Computed values

1. Sr<sub>3</sub>Th<sub>2</sub>Sn<sub>2</sub>As<sub>6</sub> (P-3m1, No. 164): HSEsol net magnetization 0.00 μB per atom